| formula | space group | case | theory | result |
|---|---|---|---|---|
| tetragonal ordered Mg0.5Hg0.5GeP2 | I-4, #82 | +1.2% strain applied along the [001] axis | SevenNet-0+D3(BJ) (machine-learned potential) | E_strained − E_unstrained 0.311 meV/atom; uniaxial stress σ (positive in tension) 0.381 GPa |
| monoclinic SrTa2O6 (strontium metatantalate) | C2/m, #12 | (100)-plane biaxial strain: +0.5% | BEEF-vdW | E_strained − E_unstrained 0.330 meV/atom; mean in-plane stress (negative in compression) 0.925 GPa |
| trigonal In3NP2 | P3m1, #156 | (0001)-plane biaxial strain: +1.6% | SevenNet-l3i5 (machine-learned potential) | E_strained − E_unstrained 4.459 meV/atom; mean in-plane stress (negative in compression) 1.971 GPa |
| monoclinic Mg2TaN3 | C2/c, #15 | +1.5% strain applied along the [010] axis | MACE-MPA-0 (machine-learned potential) | E_strained − E_unstrained 0.836 meV/atom; uniaxial stress σ (positive in tension) 1.471 GPa |
| SrO | P63/mmc | +2% biaxial strain in the (11-20) plane | rigid-ion Morse (force field) | E_strained − E_unstrained 6.315 meV/atom; mean in-plane stress (negative in compression) 2.916 GPa |
| monoclinic Pd8AuGe2 | C2/m, #12 | (001)-plane biaxial strain: -3% | MACE-MPA-0 (machine-learned potential) | E_strained − E_unstrained 13.93 meV/atom; mean in-plane stress (negative in compression) -4.375 GPa |
| chalcopyrite silver indium sulfide | I-42d, #122 | (001)-plane biaxial strain: +2.25%, cell clamped out of plane | PBEsol | E_strained − E_unstrained 9.336 meV/atom; mean in-plane stress (negative in compression) 2.661 GPa |
| orthorhombic Mg2C3 (magnesium sesquicarbide) | Pnnm, #58 | (001)-plane biaxial strain: -2% | r²SCAN | E_strained − E_unstrained 6.605 meV/atom; mean in-plane stress (negative in compression) -4.146 GPa |
| cubic Pt7Ge | Fm-3m, #225 | +2% [110] uniaxial strain, lateral dimensions fixed | GFN1-xTB (tight binding) | E_strained − E_unstrained 3.343 meV/atom; uniaxial stress σ (positive in tension) 2.749 GPa |
| monoclinic CuInBr4 | C2/m, #12 | (100)-plane biaxial strain: +2.4% | rev-vdW-DF2 | E_strained − E_unstrained 5.834 meV/atom; mean in-plane stress (negative in compression) 1.451 GPa |
| Hf4SnS7Se3 | P3m1 | +2.4% uniaxial strain along [11-20], other dimensions held | r2SCAN+D3(BJ) | E_strained − E_unstrained 5.521 meV/atom; uniaxial stress σ (positive in tension) 3.216 GPa |
| monoclinic aluminum niobate | - | +1.5% strain applied along the [010] axis | PBEsol | E_strained − E_unstrained 2.219 meV/atom; uniaxial stress σ (positive in tension) 4.029 GPa |